Simulation summary

trigonal Cl6CsLiSb in P312, trigonal; r²SCAN+rVV10; theoretical minimum vertical gap between the valence and conduction bands: 0.47 eV; theoretical Eg (with SOC): 0.38 eV